PBEsol, quasi-harmonic to first order run on trigonal PmTiSbO6 (#149) finished: axial thermal expansivity in the c direction at room temperature from DFT-PBEsol = 4.8 ppm/K
PBEsol, quasi-harmonic to first order run on tetragonal YB2C2 (#127) finished: axial thermal expansivity in the c direction at room temperature from DFT-PBEsol = 15.4 ppm/K